Computed values

molybdite (MoO3), isolated sheet, 1-layer
functional: r²SCAN+rVV10
harmonic mean of the directional hole effective masses: 1.161 m_0

orthorhombic Ga3Al2Sb5 (100) surface in Imm2, 6.5 Å thick
functional: PBE
remark: doubtful: it includes the strain energy of another functional's geometry
surface energy: 0.53 J m⁻²

antifluorite Ir2P (111) surface, 6.5 Å thick
functional: PET-OMat-S (machine-learned potential)
surface energy: 1.89 J m⁻²

trigonal CdHgTe2 (11-20) surface in P3m1, 6.9 Å thick
functional: PBEsol
electron affinity χ: 3.90 eV